Calculated properties

the reaction Al(CH3CH(CH3)O)(N(CH3)2)* → Al(N(CH3)2)* + CH3CH(CH3)O* on Al-terminated γ-TiAl(110) by harmonic transition-state theory on optB88-vdW//rev-vdW-DF2 (remark: the same calculation in rev-vdW-DF2 missed its lab check on barriers) → log10 of the forward rate constant in s⁻¹ (200 °C) 4.8, log10 of the forward rate constant in s⁻¹ (300 °C) 6.4, log10 of the forward rate constant in s⁻¹ (400 °C) 7.4, log10 of the backward rate constant in s⁻¹ (300 °C, per site at unit coverages) 10.9
reaction W(N(CH3)2)2* + O* → W(CH3NCH2)(N(CH3)2)* + OH* on W(110) by harmonic transition-state theory on rev-vdW-DF2 (remark: this method missed its lab check on barriers) → log10 of the forward rate constant in s⁻¹ (200 °C, per site at unit coverages) -4.9, log10 of the forward rate constant in s⁻¹ (300 °C, per site at unit coverages) -1.8, log10 of the forward rate constant in s⁻¹ (400 °C, per site at unit coverages) 0.4, log10 of the backward rate constant in s⁻¹ (300 °C, per site at unit coverages) 3.0
SiCl₃OH(ads) → SiCl₃(ads) + OH(ads) on hexagonal MoSi₂(101̄1) (Si termination) by harmonic transition-state theory on r2SCAN+rVV10//rev-vdW-DF2 (remark: the same calculation in rev-vdW-DF2 missed its lab check on barriers) → log10 of the forward rate constant in s⁻¹ (200 °C) 4.1, log10 of the forward rate constant in s⁻¹ (300 °C) 5.3, log10 of the forward rate constant in s⁻¹ (400 °C) 6.2, log10 of the backward rate constant in s⁻¹ (300 °C, per site at unit coverages) 2.5, log10 of the reaction probability per collision from the gas (300 °C) -6.8
loss of one H atom from adsorbed CH₂CHCHCO to the Rh(211) surface, leaving CHCHCHCO* and H* by harmonic transition-state theory on optB88-vdW//rev-vdW-DF2 (remark: the same calculation in rev-vdW-DF2 missed its lab check on barriers) → log10 of the forward rate constant in s⁻¹ (200 °C) 7.0, log10 of the forward rate constant in s⁻¹ (300 °C) 8.0, log10 of the forward rate constant in s⁻¹ (400 °C) 8.7, log10 of the backward rate constant in s⁻¹ (300 °C, per site at unit coverages) 7.0, log10 of the reaction probability per collision from the gas (300 °C) 0.0
loss of one H atom from adsorbed CH₃CHCH₂ to the Co(0001) surface, leaving CH₃CHCH* and H* by harmonic transition-state theory on r2SCAN+rVV10//rev-vdW-DF2 (remark: the same calculation in rev-vdW-DF2 missed its lab check on barriers) → log10 of the forward rate constant in s⁻¹ (200 °C) 7.3, log10 of the forward rate constant in s⁻¹ (300 °C) 8.3, log10 of the forward rate constant in s⁻¹ (400 °C) 9.1, log10 of the backward rate constant in s⁻¹ (300 °C, per site at unit coverages) 8.1, log10 of the reaction probability per collision from the gas (300 °C) 0.0
AlH(CH₃)₂Cl* + RuCl₃* → Al(CH₃)₂Cl* + RuHCl₃* on RuAl(100) (Al termination) by harmonic transition-state theory on RPBE//rev-vdW-DF2 (remark: a bond is so stretched that an adsorbate may be little more than its pieces; the barrier may be far too high, as the path may not begin at the reactant's lowest pose) → log10 of the forward rate constant in s⁻¹ (200 °C, per site at unit coverages) 0.5, log10 of the forward rate constant in s⁻¹ (300 °C, per site at unit coverages) 2.4, log10 of the forward rate constant in s⁻¹ (400 °C, per site at unit coverages) 3.8
elementary step Me-amd_ads + H₂O_ads → HMe-amd_ads + OH_ads on the (111) facet of Ni, HMe-amd: N,N'-dimethylacetamidine, Me-amd: N,N'-dimethylacetamidinate by harmonic transition-state theory on RPBE//rev-vdW-DF2 → log10 of the forward rate constant in s⁻¹ (200 °C, per site at unit coverages) 4.8, log10 of the forward rate constant in s⁻¹ (300 °C, per site at unit coverages) 5.7, log10 of the forward rate constant in s⁻¹ (400 °C, per site at unit coverages) 6.3, log10 of the backward rate constant in s⁻¹ (300 °C, per site at unit coverages) 11.4
the reaction tmeda* → CH3N(CH3)CH2CHN(CH3)CH3* + H* on Si-terminated NiSi2(111), tmeda: tetramethylethylenediamine by harmonic transition-state theory on RPBE//rev-vdW-DF2 (remark: the barrier may be too low, as DFT didn't follow the whole path; the reactant is unbound in this method, so this means little) → log10 of the forward rate constant in s⁻¹ (200 °C) 3.2, log10 of the forward rate constant in s⁻¹ (300 °C) 5.2, log10 of the forward rate constant in s⁻¹ (400 °C) 6.7
elementary step SiH₂I* + * → SiHI* + H* on C54-TiSi₂(111) with Si termination by harmonic transition-state theory on optB88-vdW//rev-vdW-DF2 (remark: the same calculation in rev-vdW-DF2 missed its lab check on barriers) → log10 of the forward rate constant in s⁻¹ (200 °C) 9.4, log10 of the forward rate constant in s⁻¹ (300 °C) 10.0, log10 of the forward rate constant in s⁻¹ (400 °C) 10.4, log10 of the backward rate constant in s⁻¹ (300 °C, per site at unit coverages) 9.0
SiIOC(CH₃)(CHC(CH₃)(O))(a) fragmentation to SiOC(CH₃)(CHC(CH₃)(O))(a) + I(a) on (110)-oriented CsCl-type RuSi with Ru and Si in the terminating layer by harmonic transition-state theory on RPBE//rev-vdW-DF2 → log10 of the forward rate constant in s⁻¹ (200 °C) 3.5, log10 of the forward rate constant in s⁻¹ (300 °C) 4.9, log10 of the forward rate constant in s⁻¹ (400 °C) 5.9, log10 of the backward rate constant in s⁻¹ (300 °C, per site at unit coverages) 1.3
C–H bond scission in C5H6* to give C5H5* and H* on Mo(110) by harmonic transition-state theory on rev-vdW-DF2 (remark: this method missed its lab check on barriers) → log10 of the forward rate constant in s⁻¹ (200 °C) 12.0, log10 of the forward rate constant in s⁻¹ (300 °C) 12.2, log10 of the forward rate constant in s⁻¹ (400 °C) 12.4, log10 of the backward rate constant in s⁻¹ (300 °C, per site at unit coverages) 5.2, log10 of the reaction probability per collision from the gas (300 °C) 0.0
the reaction SiH2I2* → SiHI2* + H* on Si-terminated Mo3Si(110) by harmonic transition-state theory on r2SCAN+rVV10//rev-vdW-DF2 (remark: the same calculation in rev-vdW-DF2 missed its lab check on barriers; it probably has a faster way to split) → log10 of the forward rate constant in s⁻¹ (200 °C) 12.0, log10 of the forward rate constant in s⁻¹ (300 °C) 12.2, log10 of the forward rate constant in s⁻¹ (400 °C) 12.4, log10 of the backward rate constant in s⁻¹ (300 °C, per site at unit coverages) 11.4, log10 of the reaction probability per collision from the gas (300 °C) 0.0
elementary step N₂O* → NO* + N* over Ru(0001) in the presence of 1.3 adsorbed PhEt molecules per nm², 1.59 nm² cell, PhEt: ethylbenzene by harmonic transition-state theory on optB88-vdW//rev-vdW-DF2 (remark: the same calculation in rev-vdW-DF2 missed its lab check on clean surfaces' barriers) → log10 of the forward rate constant in s⁻¹ (200 °C) 11.7, log10 of the forward rate constant in s⁻¹ (300 °C) 11.9, log10 of the forward rate constant in s⁻¹ (400 °C) 12.1, log10 of the backward rate constant in s⁻¹ (300 °C, per site at unit coverages) -5.8, log10 of the reaction probability per collision from the gas (300 °C, if the layer doesn't block it) 0.0
reaction Al(C2H5)2(Cp)* → Al(C2H5)(Cp)* + C2H5* on Al/Sc-terminated Al3Sc(111) by harmonic transition-state theory on rev-vdW-DF2 (remark: this method missed its lab check on barriers) → log10 of the forward rate constant in s⁻¹ (200 °C) 8.2, log10 of the forward rate constant in s⁻¹ (300 °C) 9.1, log10 of the forward rate constant in s⁻¹ (400 °C) 9.7, log10 of the backward rate constant in s⁻¹ (300 °C, per site at unit coverages) 7.6, log10 of the reaction probability per collision from the gas (300 °C) 0.0
*CH₃C(CH₂)(CH₃)N → *CH₃C(CH₂)CH₃ + *N on t-WSi₂(112) (tetragonal phase, Si-terminated) by harmonic transition-state theory on RPBE//rev-vdW-DF2 → log10 of the forward rate constant in s⁻¹ (200 °C) 9.5, log10 of the forward rate constant in s⁻¹ (300 °C) 10.3, log10 of the forward rate constant in s⁻¹ (400 °C) 10.9, log10 of the backward rate constant in s⁻¹ (300 °C, per site at unit coverages) 9.4
reaction Ti(cyclo[CCHCHCHCH])Cl3* → TiCl3* + cyclo[CCHCHCHCH]* on Si-terminated TiSi(210) (axes b < c < a) by harmonic transition-state theory on rev-vdW-DF2 (remark: this method missed its lab check on barriers; a bond is so stretched that an adsorbate may be little more than its pieces) → log10 of the forward rate constant in s⁻¹ (200 °C) 10.9, log10 of the forward rate constant in s⁻¹ (300 °C) 11.3, log10 of the forward rate constant in s⁻¹ (400 °C) 11.5